formula & system & theory & remark & imaginary frequency ω$_i$ of the unstable mode in an otherwise rigid glass [cm^-1] & separation between the attacked Se and the departing Se [Å] & separation between the Se under attack and the incoming molecule's O [Å] & distance d(O–H) between the molecule's O and the H being transferred [Å] & r(leaving Se···transferred H) [Å] \\
\hline
amorphous GeSe2 & reaction Se-Se + CH3OH → Se-OCH3 + H-Se of one molecule with one Se-Se bond, at one 2.34 Å bond picked as typical, with the attacked Se bonded to 1 Se and 1 Ge, and the leaving Se to 1 Se and 1 Ge at an angle of 98° to the bond, at the transition state & r2SCAN+rVV10 & a learned potential made the glass; other bonds change too & 518 & 3.29 & 1.94 & 1.29 & 1.68 \\